Task: estimate the rev-vdW-DF2 result for the elementary step IrCl3* → IrCl2* + Cl* on Zn-covered Ir(111) with 15.5 preadsorbed Zn atoms per nm² (slab cell with a surface area of 1.03 nm²) (remark: this method missed its lab check on clean surfaces' barriers; it may split as it lands).
Answer: activation barrier from the adsorbed reactant 0.14 eV

Task: estimate the RPBE//rev-vdW-DF2 result for the reaction NiCp(NO)* → Ni(Cp)* + NO* on Al/Ni-terminated NiAl(110) precovered with 2.1 CH3CH(CH2)CH3 per nm² (slab cell with a surface area of 0.94 nm²).
Answer: activation barrier from the adsorbed reactant 0.72 eV, energy of the transition state relative to the gas-phase reactant 0.47 eV and energy of the transition state less that on the clean surface, both relative to the gas 0.38 eV

Q: What does RPBE//rev-vdW-DF2 give for the reaction Hf(CH3O)(MeCp)2(NH2)* → Hf(MeCp)2(NH2)* + CH3O* on Hf/N-terminated HfN(100)?
A: The activation barrier from the adsorbed reactant is 1.17 eV.

Q: What does r²SCAN+rVV10//rev-vdW-DF2 give for the reaction Si2Cl6* → SiCl2SiCl3* + Cl* on Si-terminated IrSi(011) (axes b < a < c) precovered with 7.6 Cl per nm² (slab cell with a surface area of 1.57 nm²) (remark: the same calculation in rev-vdW-DF2 missed its lab check on clean surfaces' barriers; the layer rearranges into a higher form than its reference, and a lower one may exist)?
A: The activation barrier from the adsorbed reactant is 2.46 eV, the energy of the transition state relative to the gas-phase reactant is 2.02 eV and the energy of the transition state less that on the clean surface, both relative to the gas is 1.94 eV.

Q: What does r²SCAN+rVV10//rev-vdW-DF2 give for HfF3* dissociation to HfF2* + F* over Si-terminated HfSi(210) (lattice constants b < c < a) (remark: the same calculation in rev-vdW-DF2 missed its lab check)?
A: The activation barrier from the adsorbed reactant is 1.37 eV.

Task: estimate the r²SCAN+rVV10//rev-vdW-DF2 result for the elementary step SiBrI* → SiI* + Br* on the Si-terminated ZrSi2(021) surface, axes c < a < b (remark: the same calculation in rev-vdW-DF2 missed its lab check).
Answer: activation barrier from the adsorbed reactant 0.27 eV

Task: estimate the rev-vdW-DF2 result for the bond-breaking step CCO* → C2* + oxygen adatom on rhodium (111) with a preadsorbed CHC density of 3.0 nm⁻² (slab cell with a surface area of 1.01 nm²) (remark: this method missed its lab check on clean surfaces' barriers).
Answer: activation barrier from the adsorbed reactant 2.76 eV, reverse activation barrier from the separately adsorbed products 1.53 eV and energy of the transition state less that on the clean surface, both relative to the gas 0.25 eV

Q: What does optB88-vdW//rev-vdW-DF2 give for the reaction Al(CH3)2Cl* → Al(CH3)2* + Cl* on Al-terminated γ-TiAl(110) precovered with 4.4 N(CH3)2 per nm² (slab cell with a surface area of 1.37 nm²) (remark: the same calculation in rev-vdW-DF2 missed its lab check on clean surfaces' barriers; the saddle has no imaginary mode on a rigid slab; the layer rearranges into a higher form than its reference, and a lower one may exist)?
A: The activation barrier from the adsorbed reactant is 0.82 eV and the energy of the transition state relative to the gas-phase reactant is 0.17 eV.

Task: estimate the optB88-vdW//rev-vdW-DF2 result for the elementary step chd* → cyclo[CH2CHCHCHCHCH]* + H* on Mo(110) with coadsorbed N(CH3)2 at 3.6 per nm² (1.12 nm² cell, chd: 1,3-cyclohexadiene) (remark: the same calculation in rev-vdW-DF2 missed its lab check on clean surfaces' barriers; the layer rearranges into a higher form than its reference, and a lower one may exist).
Answer: activation barrier from the adsorbed reactant 0.31 eV and energy of the transition state less that on the clean surface, both relative to the gas 1.40 eV

Q: What does rev-vdW-DF2 give for the dissociation of adsorbed H2O to adsorbed OH and H on Ru(0001) with 2.5 preadsorbed acetylacetonate ligands per nm² (1.59 nm² cell, acac: acetylacetonate) (remark: this method missed its lab check on clean surfaces' barriers)?
A: The activation barrier from the adsorbed reactant is 1.26 eV and the reverse activation barrier from the separately adsorbed products is 1.25 eV.

Task: estimate the rev-vdW-DF2 result for dissociation of adsorbed SiIOH into adsorbed OH and SiI on the (110) surface of tetragonal MoSi2, Mo/Si-terminated (remark: this method missed its lab check).
Answer: activation barrier from the adsorbed reactant 0.95 eV

Task: estimate the rev-vdW-DF2 result for the surface step SiH3N(CH3)2* → SiH2N(CH3)2* + H* on the Ni termination of δ-Ni2Si(100) (cell axes b < a < c) covered beforehand with 5.7 CO per nm² (slab cell with a surface area of 1.05 nm²) (remark: this method missed its lab check on clean surfaces' barriers; the layer rearranges into a higher form than its reference, and a lower one may exist; an adsorbed state may be short-lived; it may split as it lands).
Answer: activation barrier from the adsorbed reactant 0.02 eV

Task: estimate the optB88-vdW//rev-vdW-DF2 result for CHC_ad → C2_ad + H_ad on the (010) facet of ScSi terminated by both Sc and Si (axis lengths c < a < b) (remark: the same calculation in rev-vdW-DF2 missed its lab check).
Answer: activation barrier from the adsorbed reactant 0.89 eV

Task: estimate the r²SCAN+rVV10//rev-vdW-DF2 result for the reaction cyclo[CCCCHCHCH]* → CCHCHCHCC* on Si-terminated tetragonal WSi2(112) precovered with 14.5 Si per nm² (1.24 nm² cell) (remark: the same calculation in rev-vdW-DF2 missed its lab check on clean surfaces' barriers; the surface itself rearranges; the layer rearranges into a lower form than its reference; the search may have missed a lower arrangement of the layer).
Answer: activation barrier from the adsorbed reactant 2.45 eV

Q: What does rev-vdW-DF2 give for the SiH3Cl* → SiH3* + Cl* step on Si-terminated CoSi2(111) at a PF3 precoverage of 1.8 nm⁻² (slab cell with a surface area of 1.12 nm²) (remark: this method missed its lab check on clean surfaces' barriers)?
A: The activation barrier from the adsorbed reactant is 0.72 eV, the reverse activation barrier from the separately adsorbed products is 1.33 eV, the energy of the transition state relative to the gas-phase reactant is 0.37 eV and the energy of the transition state less that on the clean surface, both relative to the gas is -0.09 eV.

Q: What does RPBE//rev-vdW-DF2 give for the reaction Al(C2H5)(EtCp)* → Al(EtCp)* + C2H5* on Al-terminated Ni2Al3(10-11) (remark: an adsorbate's ring lies on the surface, and has nearly left its metal; the barrier may be too low, as DFT didn't follow the whole path; the barrier may be far too high, as the path may not begin at the reactant's lowest pose)?
A: The activation barrier from the adsorbed reactant is 0.49 eV.